Computed values

TASK gives oxygen vacancy near the Al<sub>2</sub>O<sub>3</sub>/Al<sub>0.25</sub>Ga<sub>0.75</sub>N(0001) interface (0.8 Å into the amorphous Al2O3 from interface 1, the Ga face, (0001), of Al0.25Ga0.75N against Al2O3) (remark: one site in one model; a metastable level in HSE06; the same calculation in HSE06 missed its lab check) a +1/0 trap level above the Al<sub>0.25</sub>Ga<sub>0.75</sub>N valence band edge of 1.80 eV.
TASK predicts that a vacant N site near the interface of Si<sub>3</sub>N<sub>4</sub> on both polar faces of Al<sub>0.25</sub>Ga<sub>0.75</sub>N (3.7 Å into the amorphous Si3N4 from interface 2, the N face, (000-1), of Al0.25Ga0.75N against Si3N4, at a site bonded to 3 Si) (remark: one site in one model; one charge is only metastable; the glass itself may hold the carrier; the same calculation in HSE06 missed its lab check) has a +2/+1 trap level above the Al<sub>0.25</sub>Ga<sub>0.75</sub>N valence band edge of -0.01 eV.